First-principles data

Formula  Space group  System  Theory  Magnetic moment [μB per atom]
FeCu3C6N6  P-31m  on the lattice of FeAg3C6N6  r2SCAN  0.06
FeCo8  I4/mmm  [100] axis strained by +2%, remaining dimensions unchanged  PBEsol  1.73
CoPtAl2  P21  +1.5% uniaxial strain along [100]  r2SCAN  0.26
PrSeCl  P4/nmm  -  PBEsol  0.67